[transition-state theory on r²SCAN+rVV10] model SiOCH: methylated a-SiO2, 2.8 Si-CH3 nm⁻², 1.4 OH nm⁻², reaction O-H* + Ta(NtBu)(NMe2)3 → O-Ta(NHtBu)(NMe2)3* (Ta(NtBu)(NMe2)3 = (tert-butylimido)tris(dimethylamido)tantalum), 1.45 nm² surface unit cell, gas-phase pressure of 10 Pa (remark: this method missed its lab check on sticking probabilities; one patch of a glass that a learned potential made; the slab may have a lower form; with estimated vibrations): lg(A/s⁻¹) for the forward reaction of the adsorbed reactant, T = 250 °C = 13.1, log10 of the first-order rate constant for reaction of the adsorbed species, in s⁻¹, at 250 °C = 10.4
[transition-state theory on r²SCAN+rVV10] bare W(110) surface, reaction Hf(NMe2)4 → C8H23HfN4* + H* (by C-H scission; Hf(NMe2)4 = tetrakis(dimethylamido)hafnium) at a full inhibitor layer of CF3COOH (bound by CF3COOH → C2OF3* + O* + ½ H2; 3.4 per nm²), less one molecule per cell,, 1.48 nm² surface unit cell, gas-phase pressure of 10 Pa (remark: not checked against measurements; the adsorbed precursor is ionized, so this holds only at about one per cell; with estimated vibrations): lg(A/s⁻¹) for the forward reaction of the adsorbed reactant, T = 250 °C = 8.5, log10 of the first-order rate constant for reaction of the adsorbed species, in s⁻¹, at 250 °C = 9.0
[transition-state theory on r²SCAN+rVV10] bare Ru(0001) surface, reaction [C5H14NSi]* + Ru(EtCp)(dmpd) → dmpd* + [C5H14NSi]Ru(EtCp)* (Ru(EtCp)(dmpd) = (2,4-dimethylpentadienyl)(ethylcyclopentadienyl)ruthenium) at a full inhibitor layer of (dimethylamino)trimethylsilane (bound by SiMe3(NMe2) → SiC5H14N* + ½ H2; 1.9 per nm²), 1.57 nm² surface unit cell, gas-phase pressure of 10 Pa (remark: not checked against measurements; from a constrained structure, not a true saddle; with estimated vibrations): lg(A/s⁻¹) for the forward reaction of the adsorbed reactant, T = 250 °C = 14.0, log10 of the first-order rate constant for reaction of the adsorbed species, in s⁻¹, at 250 °C = -29.3
[transition-state theory on r²SCAN+rVV10] bare Mo(110) surface, reaction AcOH → C2H3O2* + H* (by C-H scission; AcOH = acetic acid), 1.12 nm² surface unit cell, gas-phase pressure of 10 Pa (remark: this method missed its lab check on sticking probabilities; the adsorbed molecule has a nearly broken bond; with estimated vibrations): lg(A/s⁻¹) for the forward reaction of the adsorbed reactant, T = 250 °C = 12.8, log10 of the first-order rate constant for reaction of the adsorbed species, in s⁻¹, at 250 °C = 7.3
[transition-state theory on r²SCAN+rVV10] bare Cu(111) surface, reaction AlMe3 → C3H8Al* + H* (by C-H scission; AlMe3 = trimethylaluminium) at a full inhibitor layer of butanethiol (bound by BuSH → C4H9S* + ½ H2; 6.1 per nm²), 1.48 nm² surface unit cell, gas-phase pressure of 10 Pa (remark: not checked against measurements; a structure isn't fully relaxed; from a constrained structure, not a true saddle; includes a rearrangement of the surface; the inhibitors move aside, over an unknown barrier; with estimated vibrations): lg(A/s⁻¹) for the forward reaction of the adsorbed reactant, T = 250 °C = 11.4, log10 of the first-order rate constant for reaction of the adsorbed species, in s⁻¹, at 250 °C = -18.5
[transition-state theory on r²SCAN+rVV10] a-Al2O3 (7.2 OH/nm²), reaction [C5HF6O2]* + MoCl5 → Cl* + [C5HF6O2]MoCl4 at a full inhibitor layer of hexafluoroacetylacetone (enol) (bound by Hhfac + OH* → C5HO2F6* + H2O; 2.7 per nm²), less one molecule per cell,, 1.11 nm² surface unit cell, gas-phase pressure of 10 Pa (remark: not checked against measurements; from a constrained structure, not a true saddle; one patch of a glass that a learned potential made; the slab has a lower form; the true top may be higher; with estimated vibrations): lg(A/s⁻¹) for the forward reaction of the adsorbed reactant, T = 400 °C = 13.2, log10 of the first-order rate constant for reaction of the adsorbed species, in s⁻¹, at 400 °C = 2.0
[transition-state theory on r²SCAN+rVV10] amorphous Si2N2O with 1.7 NH2, 3.4 OH and 3.4 NH per nm², reaction N-H* + HfCp(NMe2)3 → N-Hf(C5H5)(NMe2)2* + HNMe2 (HfCp(NMe2)3 = (cyclopentadienyl)tris(dimethylamido)hafnium), 1.18 nm² cell, gas at 10 Pa (remark: this method missed its lab check on sticking probabilities; a lower path may exist; its edge-sharing tetrahedra may be unusually reactive; one patch of a glass that a learned potential made; the slab has a lower form; with estimated vibrations): lg(A/s⁻¹) for the forward reaction of the adsorbed reactant, T = 250 °C = 12.6, log10 of the first-order rate constant for reaction of the adsorbed species, in s⁻¹, at 250 °C = 7.1
[transition-state theory on r²SCAN+rVV10] NH2/NH-terminated amorphous Si3N4 (4.3 NH2/nm², 4.3 NH/nm²), reaction N-H* + Hf(MeCp)2Me2 → N-Hf(MeCp)2Me* + CH4 (Hf(MeCp)2Me2 = dimethylbis(methylcyclopentadienyl)hafnium) at a full inhibitor layer of acetic acid (bound by AcOH + NH2* → C2H3O2* + NH3; 4.3 per nm²), less one molecule per cell,, 1.16 nm² surface unit cell, gas-phase pressure of 10 Pa (remark: not checked against measurements; crowded by its periodic images; its edge-sharing tetrahedra may be unusually reactive; one patch of a glass that a learned potential made; the slab has a lower form; with estimated vibrations): lg(A/s⁻¹) for the forward reaction of the adsorbed reactant, T = 250 °C = 12.0, log10 of the first-order rate constant for reaction of the adsorbed species, in s⁻¹, at 250 °C = -5.9
[transition-state theory on r²SCAN+rVV10] bare (100) face of TiN, reaction [C2H6N]* + Ru(PhEt)(Et-chd) → [C2H6N]Ru(PhEt)* + Et-chd (Ru(PhEt)(Et-chd) = (1-ethyl-1,4-cyclohexadiene)(ethylbenzene)ruthenium) at a full inhibitor layer of bis(dimethylamino)dimethylsilane (bound by SiMe2(NMe2)2 → SiC4H12N* + C2H6N*; 1.1 per nm²), less one molecule per cell,, 1.78 nm² surface unit cell, gas-phase pressure of 10 Pa (remark: not checked against measurements; from a constrained structure, not a true saddle; its electronic state is in doubt; with estimated vibrations): lg(A/s⁻¹) for the forward reaction of the adsorbed reactant, T = 250 °C = 13.1, log10 of the first-order rate constant for reaction of the adsorbed species, in s⁻¹, at 250 °C = -23.4
[transition-state theory on r²SCAN+rVV10] a-HfO2 (6.7 OH/nm²), reaction Ru(tmm)(CO)3 → Ru(tmm)(CO)2* + CO (Ru(tmm)(CO)3 = tricarbonyl(trimethylenemethane)ruthenium) at a full inhibitor layer of butanethiol (bound by BuSH + OH* → C4H9S* + H2O; 3.3 per nm²), 1.19 nm² surface unit cell, gas-phase pressure of 10 Pa (remark: not checked against measurements; a structure isn't fully relaxed; from a constrained structure, not a true saddle; one patch of a glass that a learned potential made; with estimated vibrations): lg(A/s⁻¹) for the forward reaction of the adsorbed reactant, T = 250 °C = 13.2, log10 of the first-order rate constant for reaction of the adsorbed species, in s⁻¹, at 250 °C = -23.5
[transition-state theory on r²SCAN+rVV10] a-Ta2O5 (4.7 OH/nm²), reaction O-[C3H9Si]* + MoCl5 → O-MoCl4* + [C3H9Si]Cl at a full inhibitor layer of (dimethylamino)trimethylsilane (bound by SiMe3(NMe2) + H* → SiC3H9* + C2H7N; 3.9 per nm²), less one molecule per cell,, 1.27 nm² surface unit cell, gas-phase pressure of 10 Pa (remark: not checked against measurements; one patch of a glass that a learned potential made; the slab has a lower form; with estimated vibrations): lg(A/s⁻¹) for the forward reaction of the adsorbed reactant, T = 400 °C = 12.8, log10 of the first-order rate constant for reaction of the adsorbed species, in s⁻¹, at 400 °C = -6.6
[transition-state theory on r²SCAN+rVV10] amorphous TiO2 with 4.1 OH per nm², reaction HfCp2Cl2 → Hf(C5H5)2Cl* + Cl* (HfCp2Cl2 = dichlorobis(cyclopentadienyl)hafnium), 1.46 nm² cell, gas at 10 Pa (remark: this method missed its lab check on sticking probabilities; one patch of a glass that a learned potential made): lg(A/s⁻¹) for the forward reaction of the adsorbed reactant, T = 250 °C = 12.6, log10 of the first-order rate constant for reaction of the adsorbed species, in s⁻¹, at 250 °C = 11.6
[transition-state theory on r²SCAN+rVV10] AlN(0001), with NH2 on three in four of the top Al atoms and NH3 on the rest, reaction N-H* + Ru(PhEt)(Et-chd) → N-Ru(Et-chd)(PhEt·H)* (Ru(PhEt)(Et-chd) = (1-ethyl-1,4-cyclohexadiene)(ethylbenzene)ruthenium), 1.00 nm² cell, gas at 10 Pa (remark: this method missed its lab check on sticking probabilities; a lower path may exist; crowded by its periodic images; the polar slab has an unscreened field; with estimated vibrations): lg(A/s⁻¹) for the forward reaction of the adsorbed reactant, T = 250 °C = 10.5, log10 of the first-order rate constant for reaction of the adsorbed species, in s⁻¹, at 250 °C = -18.9